When Ba4Zn3Fe2Ge3O16 (P21, No. 4) is calculated with r2SCAN, the largest atomic moment is 3.50 μB, the magnetisation is 0.00 T and the lead of parallel spins over the best other order is -356 meV per magnetic atom.